First-principles data

Crystal, Case, Theory, Remark, Result
unsupported (111) thin film of fluorite-structured CeO2 (Fm-3m) with 6 cation layers, "p(1×2), clean surfaces, 2 substitutional Y at Ce sites with 1 O vacancy per 102 Å² cell, dopants in the surface cation layer", PBEsol on r²SCAN+rVV10 geometries, not checked against measurements, solution energy (taking up bixbyite Y2O3 and giving off fluorite CeO2) 0.287 eV per Y; change on doping in the vacuum-level step (face near the dopants minus far face) -0.30 eV
"anatase TiO2 (101) (bulk I41/amd, free-standing slab, 6 cation layers)", dopants in the second cation layer: 2 Y for Ti and 1 O vacancy in a bare 2×1 cell of 39 Å², PBEsol on r²SCAN+rVV10 geometries, not checked against measurements, solution energy (taking up bixbyite Y2O3 and giving off rutile TiO2) 0.843 eV per Y; change on doping in the vacuum-level step (face near the dopants minus far face) -0.43 eV